Simulation summary

PBEsol+DMFT predicts that ordered Hf0.25Ti0.75P (space group Pm-3m) (at the lattice parameters of HfZr3P4) has a largest long-lived d-shell local moment in the paramagnetic state of 0.236 Bohr magnetons, a max. d-shell μ_inst of 1.621 Bohr magnetons and a mass enhancement m*/m of 1.253. PBEsol predicts that Ga3CdCa (space group F222) has a cell volume per atom of 20.4 Å3/atom.